formula & space group & case & functional & remark & average DOS within approximately ±0.2 eV of the Fermi level [states/eV per atom] \\
\hline
Ca1 Ga1 Si1 Zn2 & I$\bar{4}$m2, tetragonal & (100) surface, 6.0 Å film & DFT (LDA) & doubtful & 0.415 \\
Cu1 Pd4 & I4/mmm, tetragonal & (110) surface, 5.8 Å film & BEEF-vdW & doubtful & 1.788 \\
C1 Hf3 Sb1 & Cmcm, orthorhombic & (100) surface, 5.2 Å film & hybrid DFT (HSE06) & - & 0.602 \\
Mg1 Sc5 Se6 & C2/m, monoclinic & (010) surface, 17.2 Å film & DFT (r2SCAN) & - & 0.544 \\